Computed values

With harmonic transition-state theory on rev-vdW-DF2, we obtain for HCl* → Cl* + H* on O-precovered Mo(110) (10.7 O/nm²) (1.12 nm² cell) (remark: this method missed its lab check on clean surfaces' barriers; the layer rearranges into a lower form than its reference; the layer has a lower arrangement that the search missed; the saddle is mainly another motion than the bond's breaking) a log10(k_rev/s⁻¹) at 300 °C, per site at unit coverages of -3.3.